{"compound": "pristine Ru(0001) against a methylated amorphous SiO₂ model of SiOCH bearing 2.8 Si-CH₃ and 1.4 OH groups per nm²", "system": "initial uptake of bis(acetylacetonato)dicarbonylruthenium with no inhibitor, P_prec = 10 Pa", "method": "transition-state theory on optB88-vdW//r2SCAN+rVV10 (no better than guessing on published processes)", "remark": "r2SCAN+rVV10 missed its lab check on sticking probabilities; first steps on ideal surfaces, not a film's selectivity; one patch of a glass that a learned potential made; the slab may have a lower form; this approach missed its lab check on selectivity; uptake on Ru(0001) may be too high", "base-10 logarithm of the uptake rate on Ru(0001) relative to SiOCH at 250 °C": 7.9, "base-10 logarithm of the uptake rate on Ru(0001) relative to SiOCH at 350 °C": 7.4}